Calculations on an In atom (with a share of the trapped electrons; neighbours O at 2.16, 2.16, 2.29 and 2.34 Å; nearest metal In at 3.08 Å; 2.77 Å from the defect) at interstitial H (charge -1; as a hydroxyl; nearest metals Zn at 2.3 Å, In at 2.5 Å, In at 2.7 Å, In at 2.8 Å and In at 2.9 Å) in amorphous In-Zn oxide (In:Zn = 2:1) with r2SCAN (remark: a learned potential made the glass; it may ionize in a larger cell; metals trap two of the electrons, and in HSE06 such forms are almost never as stable as charge +1) yield a gain ΔNs in sphere-integrated s-state occupation, referenced to the same atom in the defect-free system of 0.09. With r2SCAN, we obtain for a Ga atom (with a share of the trapped electrons; neighbours O at 1.86, 1.93 and 2.12 Å; nearest metal In at 2.74 Å; 1.73 Å from the defect) at an O vacancy holding one H (charge -1; as H on metal; the missing O was bonded to 1 In and 2 Ga; nearest metals Ga at 1.7 Å, Ga at 1.9 Å, In at 2.2 Å, In at 3.2 Å and Ga at 3.5 Å) in amorphous In-Ga oxide (In:Ga = 1:2) (remark: a learned potential made the glass; the structure isn't a minimum in HSE06; metals trap two of the electrons, and in HSE06 such forms are almost never as stable as charge +1) a gain ΔNs in sphere-integrated s-state occupation, referenced to the same atom in the defect-free system of 0.19.